DFT results

## Al4Co4Si3Ge (space group I4mm)
r2SCAN results
remark: doubtful: the cells may be in different spin or electronic states, so their differences needn't come from the stated change
energy of mixing from CoAlGe and CoAlSi in the P4/nmm structure: 9.280 meV/atom